| crystal | system | functional | remark | nuclear quadrupole coupling constant C_Q of ²H [MHz] | quadrupolar asymmetry |
|---|---|---|---|---|---|
| amorphous gallium zinc oxide with an atomic Ga:Zn ratio of 2:1 | H atom (neighbours Ga at 1.61 Å (which has 4 O), Zn at 2.11 Å (4 O); nearest O at 2.38 and 2.47 Å) at interstitial H (charge -1; as H on metal; nearest metals Ga at 1.6 Å, Zn at 2.1 Å, Ga at 2.3 Å, Ga at 2.9 Å and Ga at 3.1 Å) | r2SCAN | such values missed their lab check, which had only other elements; a learned potential made the glass; usually not the lowest form at this charge; includes a lasting rearrangement of the glass | 0.064 | 0.25 |
| amorphous indium gallium oxide with an atomic In:Ga ratio of 1:5 | H atom (neighbours Ga at 1.72 Å (which has 3 O), In at 1.96 Å (5 O); nearest O at 2.59 and 2.69 Å) at an O vacancy holding one H (charge -1; as H on metal; the missing O was bonded to 1 In and 2 Ga; nearest metals In at 1.9 Å, Ga at 2.0 Å, Ga at 2.8 Å, Ga at 3.5 Å and Ga at 3.6 Å) | HSE06 on r2SCAN geometries | such values missed their lab check, which had only other elements; a learned potential made the glass; it may ionize in a larger cell; metals trap two of the electrons, and in HSE06 such forms are almost never as stable as charge +1 | 0.071 | 0.10 |
| amorphous Ga₂O₃ (a-Ga₂O₃) | H atom (of a hydroxyl; nearest O at 0.978 and 1.86 Å; its O has Ga at 1.92 Å (which has 3 O), Ga at 1.96 Å (5 O)) at interstitial H (charge -1; as a hydroxyl; nearest metals Ga at 2.5 Å, Ga at 2.5 Å, Ga at 2.8 Å, Ga at 2.9 Å and Ga at 3.1 Å) | r2SCAN | such values missed their lab check, which had only other elements; a learned potential made the glass; metals trap two of the electrons | 0.251 | 0.04 |
| amorphous In-Ga oxide (In:Ga = 2:1) | H atom (of a hydroxyl; nearest O at 0.978 and 2.09 Å; its O has In at 2.11 Å (which has 5 O), Ga at 2.18 Å (5 O), In at 2.29 Å (5 O)) at interstitial H (charge -1; as a hydroxyl; nearest metals Ga at 2.5 Å, In at 2.6 Å, In at 2.7 Å, Ga at 2.8 Å and In at 3.5 Å) | HSE06 on r2SCAN geometries | such values missed their lab check, which had only other elements; a learned potential made the glass; it may ionize in a larger cell; metals trap two of the electrons, and in HSE06 such forms are almost never as stable as charge +1 | 0.258 | 0.05 |
| amorphous In-Ga-Zn-O (In:Ga:Zn = 4:1:1) | H atom (neighbours Ga at 1.57 Å (which has 3 O), In at 1.99 Å (5 O); nearest O at 2.24 and 2.51 Å) at an O vacancy with one H 3.5 Å away (charge -1; as H on metal; the missing O was bonded to 2 In and 1 Ga; the metals nearest to the vacant site are In at 1.7 Å, In at 1.8 Å, In at 2.1 Å, In at 3.0 Å and In at 3.6 Å) | LAK on r2SCAN geometries | such values missed their lab check, which had only other elements; a learned potential made the glass; it may ionize in a larger cell; metals trap two of the electrons, and in HSE06 such forms are almost never as stable as charge +1 | 0.099 | 0.08 |
| amorphous Ga-Zn oxide (Ga:Zn = 5:1) | H atom (of a hydroxyl; nearest O at 1.001 and 1.61 Å; its O has Ga at 1.90 Å (which has 4 O), Ga at 2.01 Å (5 O)) at interstitial H (charge -1; as a hydroxyl; nearest metals Ga at 2.3 Å, Ga at 2.4 Å, Ga at 2.6 Å, Zn at 2.7 Å and Ga at 3.1 Å) | r2SCAN | such values missed their lab check, which had only other elements; a learned potential made the glass; metals trap two of the electrons | 0.186 | 0.10 |
| amorphous indium zinc oxide with an atomic In:Zn ratio of 1:1 | H atom (neighbours In at 1.88 Å (which has 4 O), In at 1.98 Å (5 O); nearest O at 2.46 and 2.53 Å) at interstitial H (charge -1; as H on metal; nearest metals In at 1.9 Å, In at 2.0 Å, In at 2.6 Å, In at 3.2 Å and In at 3.5 Å) | r2SCAN | such values missed their lab check, which had only other elements; a learned potential made the glass; usually not the lowest form at this charge | 0.036 | 0.59 |
| amorphous In-Ga-Zn-O (In:Ga:Zn = 1:4:1) | H atom (neighbours In at 1.75 Å (which has 5 O); nearest O at 2.40 and 2.48 Å) at interstitial H (charge -1; as H on metal; nearest metals In at 1.7 Å, Ga at 2.6 Å, In at 2.7 Å, Ga at 2.8 Å and Zn at 2.8 Å) | LAK on r2SCAN geometries | such values missed their lab check, which had only other elements; a learned potential made the glass; usually not the lowest form at this charge | 0.061 | 0.10 |
| amorphous In-Ga oxide (In:Ga = 1:2) | H atom (neighbours Ga at 1.67 Å (which has 3 O), Ga at 1.69 Å (3 O); nearest O at 2.50 and 2.61 Å) at an O vacancy holding one H (charge +1; as H on metal; the missing O was bonded to 2 Ga; nearest metals Ga at 1.8 Å, Ga at 2.0 Å, Ga at 2.7 Å, In at 3.3 Å and In at 3.6 Å) | r2SCAN | such values missed their lab check, which had only other elements; a learned potential made the glass | 0.088 | 0.24 |